crystal & space group & case & functional & volume [Å3/atom] \\
\hline
NbW$_3$Si$_8$ & Pmmm & - & r²SCAN & 13.7 \\
ordered Ga$_{0.75}$Al$_{0.25}$N & P$\bar{4}$3m & +1.6% uniaxial strain along [001] & MACE-MPA-0 (machine-learned potential) & 11.5 \\